Simulation summary

| Compound | System | Method | Remark | Grafting energy per molecule from the vapour onto the ungrafted surface (favourable when negative) [eV] |
|---|---|---|---|---|
| bare Cu(100) | ordered monolayer of the thiol C11H24S (R-SH → RS* + ½ H2, R = undecyl), 5.26 molecules per nm², 2 per cell | r²SCAN+rVV10 on rev-vdW-DF2 geometries | not checked against measurements; without the metal adatoms that real thiolates bind | -2.55 |